{"compound": "the gas-phase ion-pair formation e⁻ + C2HF5 → CF3CHF⁺ + F⁻ + e⁻", "system": "parent molecule: pentafluoroethane", "method": "PBE0-D3(BJ)//ωB97X-D3(BJ)", "remark": "not checked against measurements", "thermochemical threshold energy at 0 K [eV]": 11.36}
{"compound": "electron-impact ion-pair formation from gas-phase GeHFCl giving GeFCl⁺ and H⁻", "method": "PBE0-D3(BJ)//ωB97X-D3(BJ)", "remark": "not checked against measurements", "thermochemical threshold energy at 0 K [eV]": 11.21}
{"compound": "the gas-phase dissociative ionization e⁻ + Sb(NH2)2 → Sb(NH2) + NH2⁺ + 2 e⁻", "method": "B2GP-PLYP-D3(BJ)//ωB97X-D3(BJ)", "remark": "not checked against measurements; a ground state's spin is unsure", "thermochemical threshold energy at 0 K [eV]": 13.65}
{"compound": "the gas-phase dissociative ionization e⁻ + Ni(CO)2(PF3) → Ni(CO)(PF3)⁺ + CO + 2 e⁻", "method": "PBE0-D3(BJ)//ωB97X-D3(BJ)", "remark": "not checked against measurements; the double hybrid and the other functionals disagree", "thermochemical threshold energy at 0 K [eV]": 8.96}
{"compound": "the gas-phase dissociative ionization e⁻ + Hf(OMe)4(CO) → Hf(OMe)3(CO) + OCH3⁺ (rearranged) + 2 e⁻", "method": "ωB97M-V//ωB97X-D3(BJ)", "remark": "not checked against measurements", "thermochemical threshold energy at 0 K [eV]": 11.69}
{"compound": "gas-phase ion-pair formation e⁻ + MoCp(NH2)2 → Mo(NH2)2⁺ + Cp⁻ + e⁻", "method": "B2GP-PLYP-D3(BJ)//ωB97X-D3(BJ)", "remark": "not checked against measurements; a ground state's spin is unsure", "thermochemical threshold energy at 0 K [eV]": 8.52}
{"compound": "gas-phase dissociative ionization e⁻ + Nb(NtBu)F → Nb(NtBu) + F⁺ + 2 e⁻", "method": "B2GP-PLYP-D3(BJ)//ωB97X-D3(BJ)", "remark": "not checked against measurements", "thermochemical threshold energy at 0 K [eV]": 23.40}
{"compound": "gas-phase dissociative ionization e⁻ + SiCpH → SiCp⁺ + H + 2 e⁻", "method": "ωB97M-V//ωB97X-D3(BJ)", "remark": "not checked against measurements", "thermochemical threshold energy at 0 K [eV]": 7.92}
{"compound": "gas-phase dissociative ionization e⁻ + InMe2(CF3) → InMe2⁺ + CF3 + 2 e⁻", "method": "ωB97M-V//ωB97X-D3(BJ)", "remark": "not checked against measurements", "thermochemical threshold energy at 0 K [eV]": 8.71}
{"compound": "gas-phase dissociative electron attachment e⁻ + Te(vinyl)Cl → Te(vinyl)⁻ + Cl", "method": "r2SCAN-D4//ωB97X-D3(BJ)", "remark": "not checked against measurements", "thermochemical threshold energy at 0 K [eV]": 0.70}
{"compound": "the gas-phase ion-pair formation e⁻ + GaMe2(OSiH3) → GaMe(OSiH3)⁺ + CH3⁻ + e⁻", "method": "CCSD(T)//ωB97X-D3(BJ)", "remark": "not checked against measurements", "thermochemical threshold energy at 0 K [eV]": 9.82}
{"compound": "gas-phase ion-pair formation e⁻ + ZnCpCl → ZnCp⁺ + Cl⁻ + e⁻", "method": "ωB97M-V//ωB97X-D3(BJ)", "remark": "not checked against measurements", "thermochemical threshold energy at 0 K [eV]": 8.28}
{"compound": "the gas-phase dissociative ionization e⁻ + GeMeBr2 → GeMeBr + Br⁺ + 2 e⁻", "method": "B2GP-PLYP-D3(BJ)//ωB97X-D3(BJ)", "remark": "not checked against measurements", "thermochemical threshold energy at 0 K [eV]": 13.76}
{"compound": "electron-induced heterolytic cleavage SiF3(OCH2CF3) → SiF2(OCH2CF3)⁺ + F⁻ with isomerization of the cation in the gas phase", "method": "PBE0-D3(BJ)//ωB97X-D3(BJ)", "remark": "not checked against measurements", "thermochemical threshold energy at 0 K [eV]": 10.16}
{"compound": "gas-phase dissociative electron attachment e⁻ + SeH(OMe) → Se(OMe)⁻ + H", "method": "r2SCAN-D4//ωB97X-D3(BJ)", "remark": "not checked against measurements", "thermochemical threshold energy at 0 K [eV]": 1.12}
{"compound": "gas-phase ion-pair formation e⁻ + MoO2(OMe) → MoO2⁻ + OCH3⁺ (rearranged) + e⁻", "method": "B2GP-PLYP-D3(BJ)//ωB97X-D3(BJ)", "remark": "not checked against measurements", "thermochemical threshold energy at 0 K [eV]": 9.84}
{"compound": "gas-phase dissociative electron attachment e⁻ + SnMe2(iPr) → SnMe(iPr) + CH3⁻", "method": "B2GP-PLYP-D3(BJ)//ωB97X-D3(BJ)", "remark": "not checked against measurements", "thermochemical threshold energy at 0 K [eV]": 1.69}
{"compound": "electron-impact ion-pair formation from gas-phase CH2Cl2 giving CH2Cl⁺ and Cl⁻", "method": "PBE0-D3(BJ)//ωB97X-D3(BJ)", "remark": "not checked against measurements", "thermochemical threshold energy at 0 K [eV]": 8.63}
{"compound": "gas-phase dissociative electron attachment e⁻ + nPrOH → CH3CH2CHOH + H⁻", "system": "parent molecule: 1-propanol", "method": "PBE0-D3(BJ)//ωB97X-D3(BJ)", "remark": "not checked against measurements", "thermochemical threshold energy at 0 K [eV]": 3.25}
{"compound": "gas-phase dissociative electron attachment e⁻ + InMeBr2 → InMeBr + Br⁻", "method": "CCSD(T)//ωB97X-D3(BJ)", "remark": "not checked against measurements", "thermochemical threshold energy at 0 K [eV]": 0.16}
{"compound": "the gas-phase dissociative ionization e⁻ + AlMe(AsH3) → Al(AsH3)⁺ + CH3 + 2 e⁻", "method": "B2GP-PLYP-D3(BJ)//ωB97X-D3(BJ)", "remark": "not checked against measurements", "thermochemical threshold energy at 0 K [eV]": 8.18}
{"compound": "gas-phase DEA reaction e⁻ + PtBr → Pt⁻ + Br", "method": "ωB97M-V//ωB97X-D3(BJ)", "remark": "not checked against measurements; unsure, as CCSD(T) disagrees; includes a large, rough spin-orbit shift", "thermochemical threshold energy at 0 K [eV]": 1.15}
{"compound": "reaction Pb(OH)2(g) + e⁻ → Pb(OH)⁺(g) + OH(g) + 2e⁻", "method": "ωB97M-V//ωB97X-D3(BJ)", "remark": "not checked against measurements", "thermochemical threshold energy at 0 K [eV]": 10.35}
{"compound": "the gas-phase dissociative electron attachment e⁻ + ZnEt(SH) → ZnEt⁻ + SH", "method": "ωB97M-V//ωB97X-D3(BJ)", "remark": "not checked against measurements", "thermochemical threshold energy at 0 K [eV]": 2.89}